Formula, Space group, Method, Result
Fe12Pd3Pt, "Im-3m, No. 229", r2SCAN, volume 13.1 Å³/atom
Ti12Fe3Co, C2/m, MACE-MPA-0 (machine-learned potential), formation energy -0.19 eV/atom